DFT results

## wurtzite AlN (P63mc), interstitial Ni, charge +1, 1 unpaired electron
DFT (PBEsol) results
remark: sensitive to a small gap between the defect's levels
stretching force constant between Ni and N (the 2 nearest N): 9.2 eV/Å²
stretching force constant between Ni and N (the 3rd nearest N): 8.8 eV/Å²
stretching force constant between Ni and Al (the nearest Al): 8.0 eV/Å²
stretching force constant between Ni and Al (the 2nd to 3rd nearest Al): 5.7 eV/Å²
stretching force constant between Ni and Al (the 4th to 5th nearest Al): 6.4 eV/Å²
stretching force constant between Ni and Al (the 6th nearest Al): 5.1 eV/Å²

## an extra V atom in amorphous Ta36Si14N50, relaxed from the largest voids, mean over sites
PBEsol on r2SCAN geometries results
remark: the same calculation in r2SCAN missed its lab check; a learned potential made the glass; the glass settled further at some sites; other atoms move most in some hops; an estimate, as the glass settled further at some sites; single hops understate the barrier to diffusion
solution energy at the easiest hop's saddle (against bulk V): 0.67 eV

## reaction Al(CH3CH(CH2)CH3)3* → Al(CH3CH(CH2)CH3)2* + CH3CH(CH2)CH3* on Al-terminated θ-CuAl2(001) precovered with 1.1 iPr-amd per nm², 1.83 nm² cell, iPr-amd: N,N'-diisopropylacetamidinate
harmonic transition-state theory on rev-vdW-DF2 results
remark: this method missed its lab check on clean surfaces' barriers; the layer rearranges into a higher form than its reference, and a lower one may exist; the barrier may be far too high, as the top wasn't joined to the reactant; any barrier to entering the layer is left out; no saddle, as the path falls straight to the products; may be too fast, as any rise to the separated fragments isn't counted
log10 of the reaction probability per collision from the gas (300 °C, if the layer doesn't block it): -6.5

## compacted SiO₂ glass, reaction Si-O + NH3 → Si-NH2 + H-O of one molecule with one Si-O bond, for one 1.63 Å Si–O bond selected for low product energy, attacked Si coordinated by 4 O, leaving O by 2 Si, Si–O–Si angle 138°
PBE0-D3(BJ) on r2SCAN+rVV10 geometries results
remark: barely checked against measurements; the glass is a bond-switching model; probably about 0.2 eV too low, to judge by coupled cluster on molecules
transition-state energy (relative to the free gas and the empty glass): 1.04 eV

## added Ni atom in a-SiOCN (11% H), 0 charge state, average over supercells
r2SCAN meta-GGA results
remark: not checked against measurements; the glass is a bond-switching model; a lower path may be missing
barrier to migrate 10 Å from its lowest site: 2.51 eV

## fluorinated (-111)-oriented slab of monoclinic HfO₂ with 18.3 × 10¹⁴ fluorine atoms per cm², reaction Hf* + 4 F* + Hdmae(g) → Hf vacancy + HfF3(dmae)(g) + HF(g) (dmae = 2-dimethylaminoethoxide) at a top Hf atom (originally bonded to 6 F; already out on the surface, 6.3 Å from its lattice site), reconstructed surface, 1.31 nm² cell
ωB97M-V//r2SCAN+rVV10 results
remark: r2SCAN+rVV10 missed its lab check on which materials etch; the surface has many rebuilt forms, and lower ones may exist; the surface is metastable, as it has a lower form
overall reaction energy per atom removed: 2.20 eV

## amorphous Ta2O5 with 4.7 OH per nm², N atom (in C4H14N2OZr; bonded to 2 C and Zr; accepting an H bond from O) of the adsorbed product of the step O-Zr(NMe2)3* + H2O → O-Zr(NMe2)2(OH)* + HNMe2 (earlier: Zr(NMe2)4 binds at O-H and loses NMe2 as HNMe2), coverage 0.79 per nm²
PBEsol ΔSCF on r2SCAN+rVV10 geometries results
remark: not checked against measurements; one small patch, and a learned potential made the glass; the surface is metastable, as it has a lower form; one NMe2 had taken a further hydrogen beforehand, which the equation doesn't show; the product may have lower forms
core-level N 1s binding-energy shift (relative to N bonded to 2 C and Zr in gaseous Zr(NMe2)4): 0.10 eV

## bare Cu(111) slab, As atom (bonded to 3 C, and to Cu of the surface) of intact adsorbed AsMe3, adsorption density 1.14 nm⁻²
RPBE ΔSCF on r2SCAN+rVV10 geometries results
remark: not checked against measurements
core-level As 3d5/2 binding-energy shift (relative to As bonded to 3 C in gaseous AsMe3, after adding the adsorbate-free surface's work function): -0.57 eV

## In-Ga-Zn oxide (amorphous, 1:2:1 metal atomic ratio), O atom (bonded to 1 In and 2 Ga; to 2 In and 2 Ga without the defect; 3.34 Å from the defect) at an O vacancy holding one H (charge -1; as H on metal; the missing O was bonded to 1 In and 2 Ga; nearest metals Ga at 1.7 Å, Ga at 2.1 Å, Ga at 2.5 Å, In at 3.2 Å and In at 3.4 Å)
r2SCAN meta-GGA results
remark: such values missed their lab check; a learned potential made the glass; metals trap two of the electrons, and in HSE06 such forms are almost never as stable as charge +1; includes a lasting rearrangement of the glass
quadrupole coupling C_Q of ¹⁷O: 4.67 MHz
field-gradient asymmetry η: 0.85

## Ga_As near the Al₂O₃/In₀.₅Ga₀.₅As(001) heterointerface on the cation-terminated face, In₀.₅Ga₀.₅As side of interface 2 between the lower cation-terminated In₀.₅Ga₀.₅As(001) surface and Al₂O₃, depth 4.7 Å, site bonded to 2 Ga and 2 In
TASK results
remark: one site in one model; one charge is only metastable; not converged with the cell's size; the same calculation in HSE06 missed its lab check
transition level above valence band of In0.5Ga0.5As (+2/+1): -0.51 eV
transition level above valence band of In0.5Ga0.5As (+1/0): -0.12 eV

## 4H-silicon carbide, Pt at an interstitial site, 4H host, defect charge 0
r2SCAN meta-GGA results
Bader charge of Si (one atom 3.2 Å from the defect's centre): 2.71 e
Bader charge of Si (one atom 3.5 Å from the defect's centre): 2.76 e
Bader charge of C (one atom 3.8 Å from the defect's centre): -2.76 e

## Ru(acac)(a) → Ru(CH₃C(O)CHC(CH₂)O)(a) + H(a) over Ru(10-11), acac: acetylacetonate
harmonic transition-state theory on RPBE//rev-vdW-DF2 results
remark: close to its periodic image, so may depend on the cell's size
log10 of the forward rate constant in s⁻¹ (200 °C): 10.8
log10 of the forward rate constant in s⁻¹ (300 °C): 11.1
log10 of the forward rate constant in s⁻¹ (400 °C): 11.4